cleavage of the Ga–As bond by HF in water for the Ga(OH)2(H2O)-AsH2 cluster model of GaAs, pathway with the entering group first bound to the metal, at 1 M etchant with 2 more explicit waters | ωB97M-V/C-PCM//B3LYP-D4 (remark: this method missed its lab check; the change with temperature is unreliable; the metal has fewer neighbors than in many solids, so may react far more easily than its film; the metal may hold too few waters; ωB97M-V's barriers on metals are below measured ones) | log10 of the pseudo-first-order Eyring rate constant per bond in s⁻¹ at 80 °C and 1 mol/L etchant -0.5
aqueous oxidation of the Si-Si bond of Si(OH)3-SiH2CH3 (a cluster model of carbon-doped silicon) by HO2⁻, reactants plus 3 explicit H2O, etchant conc. 1 M, multistep oxidative route | PBE0-D3(BJ)/SMD//B3LYP-D4 (remark: this method missed its lab check; the change with temperature is unreliable) | log10 of the pseudo-first-order Eyring rate constant per bond in s⁻¹ at 80 °C and 1 mol/L etchant 5.7
aqueous oxidation of the Ge-H bond of GeH2(GeH3)-H (a germanium cluster model) by H2O2 with NH3, 3 additional explicit water molecules, 1 M preassociated etchant, single-step oxidation | r2SCAN-D4/SMD//B3LYP-D4 (remark: this method missed its lab check; the change with temperature is unreliable; B3LYP-D4 and ωB97M-V disagree, so the saddle may be misplaced; ωB97M-V's barriers for Ge and SiGe are far above those from measured etch rates) | log10 of the pseudo-first-order Eyring rate constant per bond in s⁻¹ at 80 °C and 1 mol/L preassociated etchant -2.8
cleavage of the Si–Si bond in the Si cluster model SiF3-SiH2F by aqueous HF2⁻, microsolvated by 3 extra waters, 1 mol/L etchant, associative route | PBE0-D3(BJ)/SMD//B3LYP-D4 (remark: this method missed its lab check; the change with temperature is unreliable) | log10 of the pseudo-first-order Eyring rate constant per bond in s⁻¹ at 80 °C and 1 mol/L etchant 3.2
aqueous oxidation of the Si-Si bond of SiH2(NH2)-SiH3 (a cluster model of silicon-rich nitride) by peracetic acid, reactants plus 3 explicit H2O, etchant conc. 1 M, multistep oxidative route | r2SCAN-D4/SMD//B3LYP-D4 (remark: this method missed its lab check; the change with temperature is unreliable; probably overstates the barrier, as another protonated group would leave first) | log10 of the pseudo-first-order Eyring rate constant per bond in s⁻¹ at 80 °C and 1 mol/L etchant 9.0
H2PO4⁻-mediated Si–N bond breaking in the Si(NH2)(OH)2-NH2 cluster model of silicon nitride in water, microsolvated by 3 extra waters, 1 mol/L etchant, associative route | LC-ωPBE-D3(BJ)/SMD//B3LYP-D4 (remark: this method missed its lab check; the change with temperature is unreliable; ωB97M-V's Si-N barriers are far below those from measured etch rates) | log10 of the pseudo-first-order Eyring rate constant per bond in s⁻¹ at 80 °C and 1 mol/L etchant 7.6 | log10 of the pseudo-first-order Eyring rate constant per bond in s⁻¹ at 160 °C and 1 mol/L etchant 6.8
cleavage of the Si–N bond in the silicon nitride model cluster Si(NH2)(OH)2-N(SiH3)2 by aqueous OH⁻ in the presence of N(CH3)4⁺, reactants plus 3 explicit H2O, preformed etchant complex conc. 1 M, associative mechanism | r2SCAN-D4/SMD//B3LYP-D4 (remark: this method missed its lab check; the change with temperature is unreliable; ωB97M-V's Si-N barriers are far below those from measured etch rates) | log10 of the pseudo-first-order Eyring rate constant per bond in s⁻¹ at 80 °C and 1 mol/L preassociated etchant 3.6
aqueous Si–Si bond cleavage in SiH(SiH3)(OH)-SiH3 (a cluster model of silicon) by H2O with the assistance of NH3, microsolvated by 3 extra waters, 1 mol/L etchant, associative route | r2SCAN-D4/SMD//B3LYP-D4 (remark: this method missed its lab check; the change with temperature is unreliable) | log10 of the pseudo-first-order Eyring rate constant per bond in s⁻¹ at 80 °C and 1 mol/L etchant 3.6
HF2⁻ attack on a Sn(OH)3-OSn(OH)3 cluster representing SnO2 with Sn–O bond rupture in aqueous medium, pathway with the entering group first bound to the metal, at 1 M etchant with 6 more explicit waters | LC-ωPBE-D3(BJ)/SMD//B3LYP-D4 (remark: this method missed its lab check; the change with temperature is unreliable; the metal has fewer neighbors than in many solids, so may react far more easily than its film; the metal may hold too few waters; ωB97M-V's barriers on metals are below measured ones; forms with a further bridge, which can be much lower, were left out) | log10 of the pseudo-first-order Eyring rate constant per bond in s⁻¹ at 80 °C and 1 mol/L etchant 4.2
the aqueous cleavage of the Si-N bond of SiF3-N(CH3)2 (a cluster model of SiCN) by F⁻, 3 further explicit waters, etchant at 1 mol/L, associative path | r2SCAN-D4/SMD//B3LYP-D4 (remark: this method missed its lab check; the change with temperature is unreliable; rough, as its top isn't a saddle; ωB97M-V's Si-N barriers are far below those from measured etch rates) | log10 of the pseudo-first-order Eyring rate constant per bond in s⁻¹ at 80 °C and 1 mol/L etchant 6.1
water attack on the Ge-H bond of the Ge(GeH3)3-H cluster (model for Ge), aided by NH3, in aqueous solution, explicit solvation by 3 extra waters, 1 molar etchant, direct channel, not via an adduct | PBE0-D3(BJ)/SMD//B3LYP-D4 (remark: this method missed its lab check; the change with temperature is unreliable; ωB97M-V's barriers for Ge and SiGe are far above those from measured etch rates) | log10 of the pseudo-first-order Eyring rate constant per bond in s⁻¹ at 80 °C and 1 mol/L etchant -8.8
Si-H bond cleavage in Si(GeH3)3-H, a SiGe cluster model, by aqueous HF with H3O⁺, reactants plus 3 explicit H2O, preformed etchant complex conc. 1 M, direct non-adduct route | PBE0-D3(BJ)/SMD//B3LYP-D4 (remark: this method missed its lab check; the change with temperature is unreliable) | log10 of the pseudo-first-order Eyring rate constant per bond in s⁻¹ at 80 °C and 1 mol/L preassociated etchant -4.7
the aqueous cleavage of the Zn-O bond of Zn(OH)(H2O)2-OIn(OH)2(H2O) (a cluster model of an oxide of In, Ga, Zn or Sn, such as IGZO or ITO) by HF with H3O⁺, 3 further explicit waters, etchant at 1 mol/L, its parts already together, a path on which the metal first binds the new group | ωB97M-V/C-PCM//B3LYP-D4 (remark: this method missed its lab check; the change with temperature is unreliable; the metal has fewer neighbors than in many solids, so may react far more easily than its film; the metal may hold too few waters; ωB97M-V's barriers on metals are below measured ones; forms with a further bridge, which can be much lower, were left out) | log10 of the pseudo-first-order Eyring rate constant per bond in s⁻¹ at 80 °C and 1 mol/L preassociated etchant 7.1
OH⁻ attack on a Si(OH)F2-GeH3 cluster representing SiGe with Si–Ge bond rupture in aqueous medium, microsolvated by 3 extra waters, 1 mol/L etchant, associative route | PBE0-D3(BJ)/SMD//B3LYP-D4 (remark: this method missed its lab check; the change with temperature is unreliable; ωB97M-V's barriers for Ge and SiGe are far above those from measured etch rates) | log10 of the pseudo-first-order Eyring rate constant per bond in s⁻¹ at 80 °C and 1 mol/L etchant 5.6
aqueous reaction of H3PO4 with SiF3–NHSiH3 (a molecular model of silicon nitride) to cleave the Si–N linkage, microsolvated with 1 extra H2O, 1 mol·L⁻¹ etchant, associative (via adduct) | DLPNO-CCSD(T)/CBS//B3LYP-D4 plus ωB97M-V/SMD solvation (remark: this method missed its lab check; the change with temperature is unreliable; ωB97M-V's Si-N barriers are far below those from measured etch rates) | log10 of the pseudo-first-order Eyring rate constant per bond in s⁻¹ at 80 °C and 1 mol/L etchant 5.6 | log10 of the pseudo-first-order Eyring rate constant per bond in s⁻¹ at 160 °C and 1 mol/L etchant 5.4
aqueous-phase oxidation of SiHF-Si at its Si-Si bond (edge site, H-passivated Si10 cluster, (100) model) by peracetic acid with HF, 3 extra explicit H2O, preassociated etchant at 1 mol/L, multistep oxidation | r2SCAN-D4/SMD//B3LYP-D4 (remark: this method missed its lab check; the change with temperature is unreliable) | log10 of the pseudo-first-order Eyring rate constant per bond in s⁻¹ at 80 °C and 1 mol/L preassociated etchant 5.1